DFT results

We ran r2SCAN on orthorhombic TaFeCoPt [Pmmm, orthorhombic] and found that its Vzz(Ta) is 3.59 ×10²¹ V/m² and its asymmetry parameter of the electric field gradient at Ta is 0.94.
We ran r2SCAN on orthorhombic Na₄Au₂BiP [Amm2, orthorhombic] and found that its Vzz(Au) is -42.5 ×10²¹ V/m², its asymmetry parameter of the electric field gradient at Au is 0.51, its magnitude of e²qQ/h at the Au site is 562 MHz and its highest ν_NQR(Au) is 293 MHz.
We ran r2SCAN on CrPt2Zn [I4/mmm] and found that its Vzz(Pt) is 8.03 ×10²¹ V/m² and its asymmetry parameter of the electric field gradient at Pt is 0.00.
We ran r2SCAN on monoclinic AgHg₂PdF₈ [P2/m, monoclinic] and found that its Vzz(Hg) is 17.9 ×10²¹ V/m², its asymmetry parameter of the electric field gradient at Hg is 0.73, its magnitude of e²qQ/h at the Hg site is 168 MHz and its highest ν_NQR(Hg) is 91.0 MHz.
When rhombohedral LaAuAl₄Si₂ [R3̄m, rhombohedral] is calculated with r2SCAN, the Vzz(Au) is 6.38 ×10²¹ V/m² and the asymmetry parameter of the electric field gradient at Au is 0.00.
We ran r2SCAN on YbOs2P2 [I4/mmm] and found that its Vzz(Os) is 6.51 ×10²¹ V/m², its asymmetry parameter of the electric field gradient at Os is 0.00, its magnitude of e²qQ/h at the Os site is 135 MHz and its highest ν_NQR(Os) is 67.7 MHz.
We ran r2SCAN on Mg5PtAu6 [Immm] and found that its Vzz(Pt) is 5.31 ×10²¹ V/m² and its asymmetry parameter of the electric field gradient at Pt is 0.22.
We ran r2SCAN on tetragonal RhPt₄Cu₄ [I4/mmm, tetragonal] and found that its Vzz(Rh) is -1.13 ×10²¹ V/m², its Vzz(Pt) is 5.22 ×10²¹ V/m² and its asymmetry parameter of the electric field gradient at Pt is 0.55.
We ran r²SCAN+rVV10 on monoclinic AuTeSe₄ [C2/m, monoclinic] and found that its Vzz(Au) is 33.7 ×10²¹ V/m², its asymmetry parameter of the electric field gradient at Au is 0.13, its magnitude of e²qQ/h at the Au site is 445 MHz and its highest ν_NQR(Au) is 223 MHz.
We ran r2SCAN on tetragonal Zr₅Mn₄Pt [P4/mmm, tetragonal] and found that its Vzz(Pt) is -17.9 ×10²¹ V/m² and its asymmetry parameter of the electric field gradient at Pt is 0.00.
We ran r2SCAN on tetragonal Sc₂IrSi₂ [P4/mbm, tetragonal] and found that its Vzz(Ir) is 5.86 ×10²¹ V/m² and its asymmetry parameter of the electric field gradient at Ir is 0.00.
When monoclinic La₂AuGa [P2₁/m, monoclinic] is calculated with r2SCAN, the Vzz(Au) is 33.8 ×10²¹ V/m², the asymmetry parameter of the electric field gradient at Au is 0.02, the magnitude of e²qQ/h at the Au site is 447 MHz and the highest ν_NQR(Au) is 223 MHz.
We ran r2SCAN on monoclinic Sr₃PtSn₃ [C2/m, monoclinic] and found that its Vzz(Pt) is 15.9 ×10²¹ V/m² and its asymmetry parameter of the electric field gradient at Pt is 0.18.
We ran r2SCAN on tetragonal La₂Pt₃AuSi₄ [P4̄m2, tetragonal] and found that its Vzz(Au) is -9.31 ×10²¹ V/m² and its asymmetry parameter of the electric field gradient at Au is 0.00.
When Hf2Pd3Hg [P4mm] is calculated with r2SCAN, the Vzz(Hg) is -15.1 ×10²¹ V/m², the asymmetry parameter of the electric field gradient at Hg is 0.00, the magnitude of e²qQ/h at the Hg site is 142 MHz and the highest ν_NQR(Hg) is 70.8 MHz.
We ran r2SCAN on UIrPt4 [F-43m] and found that its Vzz(Ir) is 0.00 ×10²¹ V/m², its Vzz(Pt) is -17.0 ×10²¹ V/m² and its asymmetry parameter of the electric field gradient at Pt is 0.00.